crystal & case & functional & remark & E$_{bind}$ vs. free atom (> 0 if bound) [eV] \\
\hline
single Sb adatom on α-cristobalite SiO2(101) with 2.4 OSiMe3 and 2.4 OH per nm² & unreacted with the surface & rev-vdW-DF2 & the same calculation in r2SCAN+rVV10 missed its lab check; an atom lies within the surface & 0.24 \\
one Zn adatom on TiN(111) fully covered with NH at the bulk-continuation N sites & unreacted with the surface & r²SCAN+rVV10 & this method missed its lab check; an idealized termination & 0.21 \\
single Sn adatom on uncoated GaAs(110) & unreacted with the surface & r²SCAN+rVV10 & this method missed its lab check & 2.66 \\
single Ru_ad on Mo(110) + 0.5 ML O (2×1 adlayer in 3-fold hollows) & with any surface reaction taken into account & RPBE & the same calculation in r2SCAN+rVV10 missed its lab check; may include a change of the surface itself; it reacts with the surface, and a lower structure may well be missing & 4.74 \\